Simulation summary

At the DFT (PBEsol) level, a 4-atom Sb cluster on bare Ta-terminated θ-TaN(0001) (most stable flat-lying geometry) shows a shortest Sb-Sb distance in the cluster of 3.42 angstrom, a d_min to surface Ta of 2.81 angstrom, a Q_Bader of the cluster of -1.70 e, a cluster-projected net spin moment, Hirshfeld scheme of 0.0 Bohr magnetons and an E_adh (vs. isolated cluster at its as-adsorbed geometry, positive if bound) of 17.50 eV. According to r2SCAN+rVV10, the Sb_5 cluster on W(110) with a 1/2 ML (2×1) O overlayer in threefold hollows (most favorable stacked or standing-up configuration) has a shortest Sb-Sb distance in the cluster of 2.76 angstrom, a d_min to surface O of 2.19 angstrom, a Q_Bader of the cluster of 0.42 e, a cluster-projected net spin moment, Hirshfeld scheme of 0.0 Bohr magnetons and an E_adh (vs. isolated cluster at its as-adsorbed geometry, positive if bound) of 6.49 eV.